[r2SCAN] amorphous InGaZnO4, O atom (bonded to 1 In, 1 Ga and 2 Zn; 2.94 Å from the defect) at an O vacancy (charge 0; the missing O was bonded to 1 In and 3 Zn; nearest metals Zn at 1.6 Å, Zn at 1.8 Å, In at 1.9 Å, Zn at 2.5 Å and Ga at 3.3 Å) (remark: not checked against measurements; a learned potential made the glass; with the core hole its sign may differ): initial-state contribution to the O 1s binding energy shift from the average over O atoms in the defect-free film = 0.26 eV, initial-state chemical shift of the O 1s XPS binding energy from the same atom's defect-free value = -0.24 eV
[r2SCAN] amorphous In-Ga-Zn oxide (In:Ga:Zn = 3:1:2), O atom (bonded to 1 Ga and 2 Zn; 2.62 Å from the defect) at interstitial H (charge -1; as H on metal; nearest metals Zn at 1.7 Å, In at 2.0 Å, Ga at 2.9 Å, Zn at 2.9 Å and Zn at 3.2 Å) (remark: not checked against measurements; a learned potential made the glass; usually not the lowest form at this charge; without the cell's charged background, about 0.2 eV higher per unit of positive charge; with the core hole its sign may differ): initial-state contribution to the O 1s binding energy shift from the average over O atoms in the defect-free film = 0.13 eV, initial-state chemical shift of the O 1s XPS binding energy from the same atom's defect-free value = 0.01 eV
[r2SCAN] non-crystalline In-Ga oxide of metal composition In:Ga = 1:1, O atom (bonded to 2 In and 1 Ga; 2.85 Å from the defect) at an O vacancy (charge 0; the missing O was bonded to 2 In and 1 Ga; nearest metals Ga at 1.7 Å, In at 1.9 Å, In at 2.0 Å, Ga at 3.7 Å and In at 3.7 Å) (remark: not checked against measurements; a learned potential made the glass; the structure isn't a minimum in HSE06; with the core hole its sign may differ): initial-state contribution to the O 1s binding energy shift from the average over O atoms in the defect-free film = -0.09 eV, initial-state chemical shift of the O 1s XPS binding energy from the same atom's defect-free value = 0.08 eV